According to HSE06 (relaxed in HSE06), oxygen vacancy, low-density amorphous InGaZnO4, 5.53 g/cc (structure 4, 168 atoms per cell, EF = EC, μ = ½E(O2)) (remark: a learned potential made the glass; not checked against measurements; corrected for the glass's own relaxation) has a sum of the lowest formation energy and the long-range migration barrier, charge +2 of 3.92 eV.